rhombohedral Hg2STe (R3m) by MACE-MPA-0 (machine-learned potential) (remark: without LO-TO splitting) => highest-frequency Γ mode without LO–TO splitting 204 cm⁻¹
Re2Al (I4/mmm) by PBE (remark: without LO-TO splitting) => highest-frequency Γ mode without LO–TO splitting 340 cm⁻¹
trigonal CdNiO2 (P3m1) by MACE-MPA-0 (machine-learned potential) (remark: doubtful: it relaxed to a cell whose proportions differ from the given one's by over 8%; without LO-TO splitting) => highest-frequency Γ mode without LO–TO splitting 506 cm⁻¹
rhombohedral magnesium iodide (R-3m), under biaxial strain of -1.5% in the (0001) plane by PET-OMat-S+D3(BJ) (machine-learned potential) (remark: without LO-TO splitting) => highest-frequency Γ mode without LO–TO splitting 280 cm⁻¹